First-principles data

amorphous multicomponent oxide with In, Ga and Zn cations in a mole ratio of 1:3:6, O atom (bonded to 3 Zn; 3.92 Å from the defect) at interstitial H (charge +1; as a hydroxyl; nearest metals Ga at 2.4 Å, Zn at 2.6 Å, Zn at 2.7 Å, Zn at 2.8 Å and Ga at 3.2 Å) by HSE06 on r2SCAN geometries (remark: such values missed their lab check; a learned potential made the glass) → quadrupole coupling C_Q of ¹⁷O 5.14 MHz
amorphous gallium-zinc oxide (1:5 Ga:Zn), O atom (bonded to 4 Zn; 3.35 Å from the defect) at an O vacancy (charge +2; the missing O was bonded to 1 Ga and 2 Zn; nearest metals Zn at 2.3 Å, Zn at 2.6 Å, Zn at 2.7 Å, Zn at 2.7 Å and Ga at 3.1 Å) by HSE06 on r2SCAN geometries (remark: such values missed their lab check; a learned potential made the glass; includes a lasting rearrangement of the glass) → quadrupole coupling C_Q of ¹⁷O 2.54 MHz
amorphous indium-zinc oxide (1:1 In:Zn), O atom (bonded to 3 In and 1 Zn; 3.17 Å from the defect) at interstitial H (charge +1; as a hydroxyl; nearest metals Zn at 2.4 Å, In at 2.5 Å, Zn at 2.6 Å, In at 2.6 Å and In at 2.7 Å) by HSE06 on r2SCAN geometries (remark: such values missed their lab check; a learned potential made the glass) → quadrupole coupling C_Q of ¹⁷O -2.44 MHz
amorphous InGaZnO4 of low density (4.75 g/cm³), O atom (bonded to 1 In and 2 Ga; 3.75 Å from the defect) at interstitial H (charge +1; as a hydroxyl; nearest metals Ga at 2.5 Å, In at 2.8 Å, In at 2.9 Å, In at 3.0 Å and In at 3.0 Å) by HSE06 on r2SCAN geometries (remark: such values missed their lab check; a learned potential made the glass; includes a lasting rearrangement of the glass) → quadrupole coupling C_Q of ¹⁷O 5.25 MHz
amorphous multicomponent oxide with In, Ga and Zn cations in a mole ratio of 1:2:1, O atom (bonded to 2 In and 1 Ga; 3.70 Å from the defect) at an O vacancy holding two H (charge 0; as two H on metals; the missing O was bonded to 1 Ga and 3 Zn; nearest metals Zn at 1.7 Å, Zn at 1.9 Å, Zn at 1.9 Å, Ga at 2.4 Å and In at 3.5 Å) by HSE06 on r2SCAN geometries (remark: such values missed their lab check; a learned potential made the glass; includes a lasting rearrangement of the glass) → quadrupole coupling C_Q of ¹⁷O 5.88 MHz
amorphous multicomponent oxide with In, Ga and Zn cations in a mole ratio of 1:1:4, O atom (bonded to 4 Zn at 1.92 to 2.03 Å), defect-free, quenched sample 1 by r2SCAN meta-GGA (remark: such values missed their lab check; a learned potential made the glass) → quadrupole coupling C_Q of ¹⁷O -2.15 MHz, field-gradient asymmetry η 0.34
amorphous multicomponent oxide with In, Ga and Zn cations in a mole ratio of 1:1:2, O atom (bonded to 1 In and 3 Zn; 3.78 Å from the defect) at an O vacancy (charge +2; the missing O was bonded to 1 Ga and 2 Zn; nearest metals Zn at 1.9 Å, Zn at 2.1 Å, Ga at 2.6 Å, Ga at 3.1 Å and Zn at 3.2 Å) by HSE06 on r2SCAN geometries (remark: such values missed their lab check; a learned potential made the glass) → quadrupole coupling C_Q of ¹⁷O -3.30 MHz
amorphous multicomponent oxide with In, Ga and Zn cations in a mole ratio of 3:1:2, O atom (bonded to 1 In and 2 Ga; 2.52 Å from the defect) at interstitial H (charge +1; as a hydroxyl; nearest metals Ga at 2.7 Å, In at 2.8 Å, In at 2.8 Å, In at 2.8 Å and Zn at 2.9 Å) by HSE06 on r2SCAN geometries (remark: such values missed their lab check; a learned potential made the glass; includes a lasting rearrangement of the glass) → quadrupole coupling C_Q of ¹⁷O 4.55 MHz
amorphous multicomponent oxide with In, Ga and Zn cations in a mole ratio of 1:3:2, O atom (bonded to 1 In and 2 Ga; 2.14 Å from the defect) at an O vacancy holding two H (charge +2; as one H on metal and a hydroxyl; the missing O was bonded to 2 Ga and 1 Zn; nearest metals Ga at 1.9 Å, Ga at 2.0 Å, Zn at 2.9 Å, Ga at 3.3 Å and Ga at 3.3 Å) by LAK on r2SCAN geometries (remark: such values missed their lab check; a learned potential made the glass) → quadrupole coupling C_Q of ¹⁷O 4.44 MHz
amorphous In-Ga-Zn oxide (In:Ga:Zn = 5:1:6), O atom (neighbours Ga at 1.82 Å (which has 4 O), Zn at 1.90 Å (4 O), In at 2.16 Å (5 O); 2.71 Å from the defect) at interstitial H (charge -1; as H on metal; nearest metals Zn at 1.7 Å, Zn at 1.7 Å, Ga at 2.8 Å, Zn at 3.0 Å and In at 3.1 Å) by HSE06 on r2SCAN geometries (remark: such values missed their lab check; a learned potential made the glass; usually not the lowest form at this charge) → quadrupole coupling C_Q of ¹⁷O -4.83 MHz, field-gradient asymmetry η 0.87
amorphous gallium-zinc oxide (1:2 Ga:Zn), O atom (bonded to 4 Zn; 2.81 Å from the defect) at an O vacancy holding one H (charge -1; as H on metal; the missing O was bonded to 1 Ga and 3 Zn; nearest metals Zn at 1.5 Å, Zn at 1.6 Å, Zn at 1.8 Å, Zn at 2.0 Å and Zn at 3.3 Å) by r2SCAN meta-GGA (remark: such values missed their lab check; a learned potential made the glass; metals trap two of the electrons, and in HSE06 such forms are almost never as stable as charge +1) → quadrupole coupling C_Q of ¹⁷O 2.49 MHz, field-gradient asymmetry η 0.56
amorphous multicomponent oxide with In, Ga and Zn cations in a mole ratio of 10:1:1, O atom (bonded to 3 In and 1 Zn; 3.43 Å from the defect) at interstitial H (charge -1; as H on metal; nearest metals In at 1.9 Å, In at 1.9 Å, In at 2.4 Å, Zn at 2.7 Å and In at 3.0 Å) by LAK on r2SCAN geometries (remark: such values missed their lab check; a learned potential made the glass; usually not the lowest form at this charge) → quadrupole coupling C_Q of ¹⁷O 1.13 MHz
amorphous multicomponent oxide with In, Ga and Zn cations in a mole ratio of 3:2:1, O atom (bonded to 3 In and 1 Ga; 3.02 Å from the defect) at an O vacancy holding two H (charge +2; as one H on metal and a hydroxyl; the missing O was bonded to 2 In, 1 Ga and 1 Zn; nearest metals Ga at 1.9 Å, Zn at 2.4 Å, In at 2.7 Å, In at 3.0 Å and In at 3.7 Å) by HSE06 on r2SCAN geometries (remark: such values missed their lab check; a learned potential made the glass; the sign means little, as η is near 1) → quadrupole coupling C_Q of ¹⁷O -2.78 MHz
amorphous In-Ga oxide (In:Ga = 1:1), O atom (bonded to 3 In and 1 Ga at 2.14 to 2.25 Å), defect-free, quenched sample 3 by LAK on r2SCAN geometries (remark: such values missed their lab check; a learned potential made the glass) → quadrupole coupling C_Q of ¹⁷O 1.67 MHz
amorphous In-Ga-Zn oxide (In:Ga:Zn = 2:1:3), O atom (bonded to 2 In and 1 Zn at 1.96 to 2.06 Å), defect-free, quenched sample 2 by r2SCAN with semicore states (remark: such values missed their lab check; a learned potential made the glass) → quadrupole coupling C_Q of ¹⁷O -3.59 MHz
amorphous multicomponent oxide with In, Ga and Zn cations in a mole ratio of 5:1:3, O atom (bonded to 2 In and 2 Zn; 2.90 Å from the defect) at an O vacancy holding one H (charge -1; as H on metal; the missing O was bonded to 2 In, 1 Ga and 1 Zn; nearest metals In at 1.8 Å, In at 1.9 Å, In at 2.7 Å, In at 3.3 Å and Ga at 3.6 Å) by LAK on r2SCAN geometries (remark: such values missed their lab check; a learned potential made the glass; it may ionize in a larger cell; metals trap two of the electrons, and in HSE06 such forms are almost never as stable as charge +1) → quadrupole coupling C_Q of ¹⁷O -1.70 MHz
amorphous multicomponent oxide with In, Ga and Zn cations in a mole ratio of 2:1:2, O atom (of a hydroxyl; neighbours Zn at 2.08 Å (which has 5 O), In at 2.29 Å (4 O); H at 0.967 Å; 0.97 Å from the defect) at interstitial H (charge -1; as a hydroxyl; nearest metals Zn at 2.5 Å, In at 2.7 Å, Ga at 2.7 Å, Ga at 2.9 Å and Ga at 3.0 Å) by r2SCAN meta-GGA (remark: such values missed their lab check; a learned potential made the glass; it may ionize in a larger cell; metals trap two of the electrons, and in HSE06 such forms are almost never as stable as charge +1; includes a lasting rearrangement of the glass) → quadrupole coupling C_Q of ¹⁷O -6.88 MHz, field-gradient asymmetry η 0.30
amorphous In-Ga-Zn oxide (In:Ga:Zn = 2:2:1), O atom (bonded to 1 In, 2 Ga and 1 Zn at 1.88 to 2.29 Å), defect-free, quenched sample 7 by LAK on r2SCAN geometries (remark: such values missed their lab check; a learned potential made the glass) → quadrupole coupling C_Q of ¹⁷O -2.81 MHz
amorphous In-Zn oxide (In:Zn = 2:1), O atom (bonded to 3 In and 1 Zn; 3.31 Å from the defect) at interstitial H (charge -1; as a hydroxyl; nearest metals Zn at 2.2 Å, In at 2.6 Å, Zn at 2.9 Å, In at 3.1 Å and In at 3.1 Å) by r2SCAN meta-GGA (remark: such values missed their lab check; a learned potential made the glass; the structure isn't a minimum in HSE06; it may ionize in a larger cell; metals trap two of the electrons, and in HSE06 such forms are almost never as stable as charge +1; includes a lasting rearrangement of the glass) → quadrupole coupling C_Q of ¹⁷O 3.14 MHz, field-gradient asymmetry η 0.23
amorphous In-Ga-Zn oxide (In:Ga:Zn = 4:1:1), O atom (of a hydroxyl; neighbours In at 2.12 Å (which has 6 O), In at 2.12 Å (5 O), In at 2.38 Å (6 O); H at 0.978 Å; 0.98 Å from the defect) at interstitial H (charge +1; as a hydroxyl; nearest metals In at 2.3 Å, In at 2.6 Å, Zn at 2.6 Å, In at 2.6 Å and In at 2.8 Å) by LAK on r2SCAN geometries (remark: such values missed their lab check; a learned potential made the glass) → quadrupole coupling C_Q of ¹⁷O -5.34 MHz, field-gradient asymmetry η 0.36
amorphous In-Ga oxide (In:Ga = 2:1), O atom (bonded to 3 Ga; 2.59 Å from the defect) at interstitial H (charge -1; as a hydroxyl; nearest metals Ga at 2.3 Å, In at 2.6 Å, Ga at 2.7 Å, In at 3.0 Å and Ga at 3.5 Å) by r2SCAN meta-GGA (remark: such values missed their lab check; a learned potential made the glass; it may ionize in a larger cell; metals trap two of the electrons, and in HSE06 such forms are almost never as stable as charge +1; includes a lasting rearrangement of the glass) → quadrupole coupling C_Q of ¹⁷O 4.48 MHz, field-gradient asymmetry η 0.25
amorphous In-Ga-Zn oxide (In:Ga:Zn = 2:3:1), O atom (bonded to 1 In and 2 Ga at 1.83 to 2.24 Å), defect-free, quenched sample 2 by HSE06 on r2SCAN geometries (remark: such values missed their lab check; a learned potential made the glass) → quadrupole coupling C_Q of ¹⁷O 5.99 MHz
amorphous indium-zinc oxide (5:1 In:Zn), O atom (bonded to 3 In and 1 Zn; 3.55 Å from the defect) at an O vacancy holding two H (charge +2; as one H on metal and a hydroxyl; the missing O was bonded to 3 In; nearest metals In at 2.1 Å, In at 2.1 Å, In at 2.3 Å, In at 3.4 Å and In at 3.6 Å) by HSE06 on r2SCAN geometries (remark: such values missed their lab check; a learned potential made the glass; includes a lasting rearrangement of the glass) → quadrupole coupling C_Q of ¹⁷O -0.82 MHz
amorphous In-Ga-Zn oxide (In:Ga:Zn = 4:2:3), O atom (bonded to 2 In, 1 Ga and 1 Zn; 3.44 Å from the defect) at an O vacancy holding one H (charge +1; as H on metal; the missing O was bonded to 1 In, 1 Ga and 2 Zn; nearest metals Zn at 1.8 Å, Zn at 2.1 Å, In at 2.5 Å, Ga at 2.9 Å and Zn at 3.4 Å) by HSE06 on r2SCAN geometries (remark: such values missed their lab check; a learned potential made the glass) → quadrupole coupling C_Q of ¹⁷O -3.13 MHz